First-principles data

[RPBE//rev-vdW-DF2] reaction CH3C(C)CHC(C)CH* + O* → CH3C(C)CHC(C)C* + OH* on the Ru(0001) surface (remark: not checked against measurements): reaction energy for separately adsorbed reactants and products = 0.70 eV
[optB88-vdW//rev-vdW-DF2] the reaction HCOOH* → HCO* + OH* on Mo(110) precovered with 10.7 O per nm², 1.12 nm² cell (remark: not checked against measurements; the layer rearranges into a lower form than its reference; the layer has a lower arrangement that the search missed): reaction energy for separately adsorbed reactants and products = -1.40 eV